According to PBEsol, ScZnGaO4 (Imma) has an orientationally averaged effective hole mass (harmonic average) of 1.315 m₀, a polycrystalline shear modulus in the Voigt-Reuss-Hill approximation of 73.24 GPa, an isotropic Young's modulus in the Voigt–Reuss–Hill (VRH) scheme of 192.1 GPa, a Voigt-Reuss-Hill Poisson ratio ν_VRH of 0.312 and a longitudinal sound velocity v_l (polycrystalline) of 7.149 km s⁻¹.
At the r2SCAN level, Se2SnZn (P6_3mc, No. 186) shows an orientationally averaged effective hole mass (harmonic average) of 0.460 m₀.
At the PBEsol+D3 level, CaSSe2Zn2 (I-4m2, No. 119) shows an orientationally averaged effective hole mass (harmonic average) of 0.944 m₀.
At the LDA level, Cs4CuO2RbTe (P4/mmm, No. 123) (remark: doubtful) shows an orientationally averaged effective hole mass (harmonic average) of 2.080 m₀.
At the PBEsol level, AgAlGaLiS4 (I-4, No. 82) (remark: doubtful) shows an orientationally averaged effective hole mass (harmonic average) of 1.211 m₀.
At the HISS level, Na2CaMgAs2 (P-4m2) (remark: doubtful) shows an orientationally averaged effective hole mass (harmonic average) of 1.533 m₀.
According to LDA, In8P7As (R3m) (remark: doubtful: the gap is so narrow that the bands may be inverted) has an orientationally averaged effective hole mass (harmonic average) of 0.095 m₀.
According to r2SCAN, CsMg4P3 (P4/mmm, No. 123) has an orientationally averaged effective hole mass (harmonic average) of 1.177 m₀.
At the PBEsol level, NaLi2Zr3Rh3Sn3 (Imm2) (remark: doubtful) shows an orientationally averaged effective hole mass (harmonic average) of 0.969 m₀.
According to r2SCAN, AlAs3BIn (Pmn2_1, No. 31) has an orientationally averaged effective hole mass (harmonic average) of 0.156 m₀, a polycrystalline shear modulus in the Voigt-Reuss-Hill approximation of 48.15 GPa, an isotropic Young's modulus in the Voigt–Reuss–Hill (VRH) scheme of 119.9 GPa, a Voigt-Reuss-Hill Poisson ratio ν_VRH of 0.245 and an empirically estimated Vickers hardness of 7.271 GPa.
At the LDA level, Ti2Si3C5 (I-4m2) (remark: doubtful: the gap is so narrow that the bands may be inverted) shows an orientationally averaged effective hole mass (harmonic average) of 0.682 m₀.
According to r2SCAN+D3(BJ)-ATM, Al2Li2Se3Te (C2, No. 5) (remark: doubtful) has an orientationally averaged effective hole mass (harmonic average) of 0.618 m₀.
According to HSE06, Pb6S3Se2Te (C2/m, No. 12) (remark: doubtful) has an orientationally averaged effective hole mass (harmonic average) of 0.143 m₀.
At the r2SCAN level, TiSi2C3 (P63mc) shows an orientationally averaged effective hole mass (harmonic average) of 0.702 m₀.
According to r2SCAN+rVV10, AuLiP2 (C2/m, No. 12) has an orientationally averaged effective hole mass (harmonic average) of 0.287 m₀.
According to EV93, Ba4Br5P (Immm, No. 71) (remark: doubtful) has an orientationally averaged effective hole mass (harmonic average) of 3.130 m₀.
According to r2SCAN+D3(BJ), BrCl3Zn2 (Fmm2, No. 42) (remark: doubtful) has an orientationally averaged effective hole mass (harmonic average) of 2.257 m₀.
According to LDA, Cd6S3Se2Te (P-4m2) (remark: doubtful) has an orientationally averaged effective hole mass (harmonic average) of 0.153 m₀.
At the r2SCAN+D3(BJ) level, MgO8P2Sn (C2/m, No. 12) (remark: doubtful) shows an orientationally averaged effective hole mass (harmonic average) of 2.046 m₀.
At the HSE06 level, AsGa4PSb2 (Amm2, No. 38) shows an orientationally averaged effective hole mass (harmonic average) of 0.118 m₀.
At the r2SCAN+SOC level, Au2Cs3P2Rb (Pm, No. 6) shows an orientationally averaged effective hole mass (harmonic average) of 0.994 m₀.
At the r2SCAN level, CaGeBr4 (C2/m) shows an orientationally averaged effective hole mass (harmonic average) of 1.034 m₀.
According to r2SCAN, RbSe4TlY2 (P-6m2, No. 187) has an orientationally averaged effective hole mass (harmonic average) of 0.750 m₀.
According to LDA, CsLiMgS2 (C2/m) has an orientationally averaged effective hole mass (harmonic average) of 1.356 m₀.
According to revTPSS, As2KRbZn2 (P-3m1, No. 164) has an orientationally averaged effective hole mass (harmonic average) of 0.099 m₀.
At the N12 level, La8SSe11 (Pm, No. 6) (remark: doubtful) shows an orientationally averaged effective hole mass (harmonic average) of 0.540 m₀.
At the PBEsol level, HfMgSe3 (R-3, No. 148) shows an orientationally averaged effective hole mass (harmonic average) of 0.347 m₀, a polycrystalline shear modulus in the Voigt-Reuss-Hill approximation of 28.99 GPa, an isotropic Young's modulus in the Voigt–Reuss–Hill (VRH) scheme of 75.66 GPa, an elastic stiffness coefficient c11 of 104.4 GPa and an elastic stiffness coefficient c12 of 46.25 GPa.
At the mBJ level, Cs2PtS2 (Immm, No. 71) shows an orientationally averaged effective hole mass (harmonic average) of 1.282 m₀.
According to r2SCAN, LuNbS4 (C2/c, No. 15) has an orientationally averaged effective hole mass (harmonic average) of 0.435 m₀ and a largest normal-mode wavenumber at the simulation cell's Brillouin-zone center of 437.1 cm⁻¹.
At the PBEsol level, CuFe2IO6 (R3, No. 146) (remark: doubtful: two programs disagree under PBEsol) shows an orientationally averaged effective hole mass (harmonic average) of 2.976 m₀.
According to AM05, Mg3Se2Te (Imm2, No. 44) has an orientationally averaged effective hole mass (harmonic average) of 0.740 m₀, a polycrystalline shear modulus in the Voigt-Reuss-Hill approximation of 14.52 GPa, an isotropic Young's modulus in the Voigt–Reuss–Hill (VRH) scheme of 39.06 GPa, a Voigt-Reuss-Hill Poisson ratio ν_VRH of 0.345 and a longitudinal sound velocity v_l (polycrystalline) of 4.209 km s⁻¹.
According to PBEsol, Pb4SSe2Te (C2/m, No. 12) (remark: doubtful) has an orientationally averaged effective hole mass (harmonic average) of 0.109 m₀.